First-principles data

[DFT (r2SCAN)] K3AcNb2O8 (P-3m1): mean Bader charge (K) = 0.87 e, mean Bader charge (Ac) = 2.33 e, mean Bader charge (Nb) = 2.66 e, mean Bader charge (O) = -1.28 e
[r2SCAN + SOC] Ba3Si2As4 (C2/c): valence spin splitting = 0.00 meV, valence spin splitting coefficient α = 0.00 eV Å, conduction spin splitting = 0.00 meV, conduction spin splitting coefficient α = 0.00 eV Å
[DFT (r2SCAN)] YCo5P3 (Pnma): mean Bader basin volume (Y) = 12.9 Å³, mean Bader basin volume (Co) = 10.6 Å³, mean Bader basin volume (P) = 14.2 Å³
[r2SCAN+U] Ag3Mn4ZrO12 (Im-3): states at the Fermi level per eV per atom of its element (Ag 4d) = 0.12, states at the Fermi level per eV per atom of its element (Mn 3d) = 0.39, states at the Fermi level per eV per atom of its element (Zr 4d) = 0.039, states at the Fermi level per eV per atom of its element (O 2p) = 0.11
[r2SCAN+U] Mg6FeO8 (Fm-3m): formation energy = -2.71 eV per atom
[DFT (r2SCAN)] SbP5 (P21/m): absorption of a small sphere in water (400 to 700 nm) = 8.3 μm²/μm³, absorption of a small sphere in water (700 to 1350 nm) = 1.6 μm²/μm³
[r2SCAN+rVV10] La5SnSe4 (I4/m): resistivity times mean free path along worst axis = 22.6 ×10⁻¹⁶ Ω m²
[DFT (r2SCAN)] FrSr2Nb3O10 (P4/mmm): nearest neighbours (Nb–O) = 1.76 Å, nearest neighbours (Sr–O) = 2.62 Å, nearest neighbours (Fr–O) = 3.25 Å
[r2SCAN+rVV10] Mg3CdSe4 (P-43m): mean Bader basin volume (Mg) = 6.8 Å³, mean Bader basin volume (Cd) = 22.0 Å³, mean Bader basin volume (Se) = 42.6 Å³
[r2SCAN+rVV10] Ba6Sb2I3Br (C2/m): formation energy = -1.69 eV per atom
[DFT (r2SCAN)] Mg3AgIn12 (P4/mmm): interband ε2 (0.5 eV) = 98, interband ε2 (0.75 eV) = 116, interband ε2 (1 eV) = 102, interband ε2 (1.25 eV) = 50, interband ε2 (1.5 eV) = 31, interband ε2 (2 eV) = 15
[GW (G0W0@r2SCAN)] LiTaO3 (Pnma): calculated least direct gap = 4.65 eV, quasiparticle weight at valence top = 0.76, quasiparticle weight at conduction bottom = 0.81, calculated band gap with spin-orbit coupling = 4.65 eV, calculated least direct gap with spin-orbit coupling = 4.65 eV [expt.: LiTaO3 (R3c): smallest direct gap 4.9 eV (298 K), band gap 4.7 eV]